Calculated properties

r2SCAN+rVV10//rev-vdW-DF2 gives the formation of AlH(CH₃)* and CH₃* from AlH(CH₃)₂* on the Al-terminated (110) face of Al₃Ti precoated with aluminum at 17.1 at./nm² (1.4 nm² cell) (remark: this method puts whole depositions too far uphill) a reaction energy E_rxn, non-interacting separate adsorbates of 0.15 eV.